At the DFT (r2SCAN) level, NaMo2O6 [#225] shows a ratio of the second-largest to the largest principal plasma energy of 1, a ⟨ε_2^inter⟩ (λ = 800–2500 nm) of 0.3, a mean absorption cross section per unit volume of a small sphere in water at wavelengths from 700 to 1350 nm of 35.8 μm² per μm³ and a mean absorption cross section per unit volume of a small sphere in water at wavelengths from 400 to 700 nm of 3.3 μm² per μm³.
According to DFT (r2SCAN), Ta3WS8 [#194] has a ratio of the second-largest to the largest principal plasma energy of 1, a ⟨ε_2^inter⟩ (λ = 800–2500 nm) of 5.5, a mean absorption cross section per unit volume of a small sphere in water at wavelengths from 700 to 1350 nm of 9.2 μm² per μm³ and a mean absorption cross section per unit volume of a small sphere in water at wavelengths from 400 to 700 nm of 3.0 μm² per μm³.
At the DFT (r2SCAN) level, HfZrN2 [#166] shows a ratio of the second-largest to the largest principal plasma energy of 1.
According to r2SCAN+rVV10, LiBi [#123] has a ratio of the second-largest to the largest principal plasma energy of 1.
At the DFT (r2SCAN) level, Na2Zr5Se8 [#12] shows a ratio of the second-largest to the largest principal plasma energy of 0.97, a ⟨ε_2^inter⟩ (λ = 800–2500 nm) of 19.4, a mean absorption cross section per unit volume of a small sphere in water at wavelengths from 700 to 1350 nm of 18.4 μm² per μm³ and a mean absorption cross section per unit volume of a small sphere in water at wavelengths from 400 to 700 nm of 19.5 μm² per μm³.
At the r2SCAN+rVV10 level, Na3Bi4Sb [#123] shows a ratio of the second-largest to the largest principal plasma energy of 1.
At the DFT (r2SCAN) level, MgScS2 [#166] shows a ratio of the second-largest to the largest principal plasma energy of 1, a ⟨ε_2^inter⟩ (λ = 800–2500 nm) of 1.6, a mean absorption cross section per unit volume of a small sphere in water at wavelengths from 700 to 1350 nm of 24.3 μm² per μm³ and a mean absorption cross section per unit volume of a small sphere in water at wavelengths from 400 to 700 nm of 7.3 μm² per μm³.
According to DFT (PBEsol), SrAs [#189] (wavelength: 633, thickness: 10) (remark: only rough, in a semimetal) has a ratio of the second-largest to the largest principal plasma energy of 0.38.
At the r2SCAN+rVV10 level, Ga2BiAs [#115] (remark: only rough, in a semimetal) shows a ratio of the second-largest to the largest principal plasma energy of 1.
At the DFT (r2SCAN) level, NaCl-type tin antimonide shows a ratio of the second-largest to the largest principal plasma energy of 1.
According to DFT (r2SCAN), InZrS2 [#166] has a ratio of the second-largest to the largest principal plasma energy of 1, a ⟨ε_2^inter⟩ (λ = 800–2500 nm) of 8.5, a mean absorption cross section per unit volume of a small sphere in water at wavelengths from 700 to 1350 nm of 16.3 μm² per μm³ and a mean absorption cross section per unit volume of a small sphere in water at wavelengths from 400 to 700 nm of 12.4 μm² per μm³.
According to DFT (r2SCAN), LiCu2Ge [#225] has a ratio of the second-largest to the largest principal plasma energy of 1.
According to DFT (r2SCAN), PdAu2 [#139] (wavelength: 633, thickness: 10) has a ratio of the second-largest to the largest principal plasma energy of 0.99, a reflectivity at 633 nm of 62 %, a plasmonic figure of merit −ε′/ε″ at 633 nm of 0.52, a lightness in CIE L*a*b* colour space of 81, a CIELAB a* of 1 and a b* of 4.
At the DFT (r2SCAN) level, 6R-calcium digermanide [#166] (remark: only rough, in a semimetal) shows a ratio of the second-largest to the largest principal plasma energy of 1.
At the r2SCAN+rVV10 level, Li2ZnGa [R-3m] shows a ratio of the second-largest to the largest principal plasma energy of 1.
At the DFT (r2SCAN) level, LiMoO3 [#161] shows a ratio of the second-largest to the largest principal plasma energy of 0.88 and a CIELAB a* − b* of 34.